Simulation summary

rev-vdW-DF2 gives Ti(CH3)2 adsorbed on Si-terminated C49-TiSi2(021) (axes a < c < b) (remark: a bond is so stretched that an adsorbate may be little more than its pieces) a smallest bond length between Ti of the adsorbate and Si of the surface of 2.53 Å, a shortest adsorbate-surface Ti-Ti bond length of 2.75 Å, a smallest bond length between C of the adsorbate and Si of the surface of 1.96 Å, an adsorbate Ti–C bond length of 2.26 Å and a longest C-H bond length in the adsorbate of 1.13 Å.